Within DFT-r2SCAN, anilite Cu₇S₄ is found to have a per-atom electron population of the occupied Cu(3d) states of 9.7, a copper 3d band centre (filled states only, Fermi level at zero) of -2.44 eV, a per-atom electron population of the occupied S(3p) states of 5.0 and a sulfur 3p band centre (filled states only, Fermi level at zero) of -4.55 eV. orthorhombic ScRhGa₄ in Cmcm, orthorhombic was studied in DFT-r2SCAN, where its per-atom electron population of the occupied Ga(4p) states equals 2.1 and its gallium 4p band centre (filled states only, Fermi level at zero) equals -3.74 eV. Mn2CoIn in Imm2 was studied in DFT-r2SCAN, where its per-atom electron population of the occupied Mn(3d) states equals 5.6, its manganese 3d band centre (filled states only, Fermi level at zero) equals -2.99 eV, its per-atom electron population of the occupied Co(3d) states equals 7.8, its cobalt 3d band centre (filled states only, Fermi level at zero) equals -2.24 eV, its per-atom electron population of the occupied In(5s) states equals 1.3 and its indium 5s band centre (filled states only, Fermi level at zero) equals -6.69 eV. monoclinic CoNi₂ in C2/m, monoclinic was studied in DFT-r2SCAN, where its per-atom electron population of the occupied Co(3d) states equals 7.7, its cobalt 3d band centre (filled states only, Fermi level at zero) equals -3.07 eV, its per-atom electron population of the occupied Ni(3d) states equals 8.8 and its nickel 3d band centre (filled states only, Fermi level at zero) equals -2.29 eV.